Pb3SnSe4 (lead tin selenide), (110)-oriented film, around 12 Å thick, {100} surface in the parent cubic setting, substitutional Ge on the outermost Sn sites by HISS => VBM depth below vacuum 4.79 eV
Bi3GaO6 (bismuth gallium oxide) in P21/c, monoclinic, (001) surface plane, 4.1 Å thick film by r2SCAN (remark: doubtful: the cell's symmetry or starting geometry may have kept it from a lower structure) => VBM depth below vacuum 4.88 eV
Hf2SnSe6 in C2/m, sheet, 1 layer by rVV10 => VBM depth below vacuum 5.92 eV
CsK2Br3 (cesium potassium bromide) in Immm, orthorhombic, (010) surface plane, 3.4 Å thick film by HSE06 => VBM depth below vacuum 6.48 eV